Task: estimate the rev-vdW-DF2 result for KNaH2 [Fd-3m].
Answer: enthalpy of formation -0.24 eV atom⁻¹

Q: What does r2SCAN give for AgTh3AsO5 [P4/nmm]?
A: The enthalpy of formation is -3.33 eV atom⁻¹.

Task: estimate the r²SCAN+rVV10 result for LaPd2Al3 [P6/mmm].
Answer: enthalpy of formation -0.87 eV atom⁻¹

Q: What does r²SCAN+rVV10 give for Li2CeI2Cl4 [C2/m]?
A: The enthalpy of formation is -1.90 eV atom⁻¹.

Task: estimate the r2SCAN result for AuInSiTe4 [I-4].
Answer: enthalpy of formation -0.21 eV atom⁻¹

Task: estimate the r²SCAN+rVV10 result for BiSbSe2S [Pnma].
Answer: enthalpy of formation -0.37 eV atom⁻¹

Task: estimate the r²SCAN+rVV10 result for NbOCl2 (niobium oxide dichloride) [Pmn2_1].
Answer: enthalpy of formation -2.13 eV atom⁻¹
When NbOCl2 (C2) is measured, the formation enthalpy is -185 kcal/mol, or -2.006 eV/atom (298 K).

Q: What does r2SCAN give for tetragonal SiS2 [I-42d]?
A: The enthalpy of formation is -0.74 eV atom⁻¹.
Experimentally, SiS2 (Ibam) has a formation enthalpy of -250.6 kJ/mol (298 K).

Task: estimate the r2SCAN result for Sr2Hg [I4/mmm].
Answer: enthalpy of formation -0.41 eV atom⁻¹

Task: estimate the r2SCAN result for NaAlSi2S6 [Cc].
Answer: enthalpy of formation -1.02 eV atom⁻¹

Q: What does r2SCAN give for Zr2CoP [Pmmn]?
A: The enthalpy of formation is -0.97 eV atom⁻¹.

Task: estimate the r²SCAN+rVV10 result for Pb3SnSe3I2 [R3m].
Answer: enthalpy of formation -0.62 eV atom⁻¹